Computed values

HSE06 ΔSCF on r2SCAN+rVV10 geometries predicts that a Br atom (bonded to Si, and to Hf of the surface) of intact adsorbed SiBr4 on amorphous HfO2 with 6.7 OH groups/nm² (θ = 0.84 nm⁻²) (remark: its lab check passed, but had no case like this; one small patch, and a learned potential made the glass; at best metastable, as a reacted form is lower) has a Br 3d5/2 binding energy (referenced to the vacuum level of the adsorbate-free surface, calibrated to one measured line) of 73.21 eV.
r2SCAN ΔSCF on r2SCAN+rVV10 geometries gives a Br atom (bonded to Hf; one of 2 alike) of intact adsorbed HfBr4 on hydroxylated m-ZrO2(-111) at a bridging OH coverage of 4.5 nm⁻² (θ = 0.75 nm⁻²) (remark: its lab check passed, but had no case like this; a bond of the surface opens) a Br 3d5/2 binding energy (referenced to the vacuum level of the adsorbate-free surface, calibrated to one measured line) of 73.16 eV.
PBEsol ΔSCF on r2SCAN+rVV10 geometries predicts that a Br atom (bonded to Br) of intact adsorbed Br2 on pristine α-Al2O3(0001) (θ = 0.73 nm⁻²) (remark: its lab check passed, but had no case like this; less sure, as electrons probably drifted into a level that the hole pulls down; a charge-transfer final state, so the main line may lie higher) has a Br 3d5/2 binding energy (referenced to the vacuum level of the adsorbate-free surface, calibrated to one measured line) of 74.60 eV.